Calculated properties

Hafnium at the scandium position (Hf_Sc) (14-fold site) in cubic intermetallic Sc2Pd [Fd-3m] (1 out of 16) was studied in r2SCAN (remark: doubtful), where its mean dopant–neighbour distance over the 2 closest atoms equals 2.775 Å.

Within HSE06, germanium at the oxygen position (Ge_O) in α-quartz SiO2 [P3_221] (1 out of 18) is found to have a mean dopant–neighbour distance over the 2 closest atoms of 2.386 Å and a relative change in mean atomic volume of 5.327 %.

Within r2SCAN, P substituting for O (next to 2 Ni) in Y2Ni2O7 [Fd-3m] (1 in 28) is found to have a mean dopant–neighbour distance over the 2 closest atoms of 1.662 Å and a relative change in mean atomic volume of 6.009 %.

Within r2SCAN, F substituting for O (next to 2 Ti) in Pb2ZrTiO6 [Pmm2] (8.33% F) (remark: doubtful: the cells may differ in a second way, such as a distortion that only some of them made, so their differences needn't come from the stated change) is found to have a mean dopant–neighbour distance over the 2 closest atoms of 2.294 Å.

Within r2SCAN, phosphorus at the selenium position (P_Se) (4-fold site) in orthorhombic SrSb2Se4 [Fdd2] (1 out of 16) is found to have a mean dopant–neighbour distance over the 2 closest atoms of 2.560 Å and a relative change in mean atomic volume of 0.913 %.

Within r2SCAN, Cd substituting for Hg in Rb2HgO2 [I4/mmm] (1 in 9) (remark: doubtful) is found to have a mean dopant–neighbour distance over the 2 closest atoms of 1.955 Å.

Within r2SCAN, rhenium incorporated on the tin sublattice in cubic Sn6SiO8 [F-43m, no. 216] (16.7% Re doping) is found to have a mean dopant–neighbour distance over the 2 closest atoms of 1.861 Å and a relative change in mean atomic volume of -9.209 %.